[r2SCAN+rVV10] bare Ge(100) p(2×2) surface with tilted dimers, surface Ge atom (bonded to 4 Ge, and to Mo of the adsorbate; 1.8 Å below the adsorbate-free surface's top heavy atom) beside the adsorbed product of the step MoO2Cl2 → MoO2Cl* + Cl*, adsorption density 0.78 nm⁻² (remark: the product may have lower forms): shortest bond length Ge-Ge = 2.47 Å, longest bond length Ge-Ge = 2.54 Å, bond length Ge-Mo (to the adsorbate) = 2.82 Å